DFT results

Hf5 In2, thin film exposing the (100) face, ~13 Å slab cut parallel to {211} of the cubic parent structure, with Zr occupying the outermost Hf sites by HSE06 => work function 3.59 eV
Fe1 Pt5 Zn4 [No. 123], (110) slab, t$_{film}$ = 7.9 Å by HSE06 => work function 4.67 eV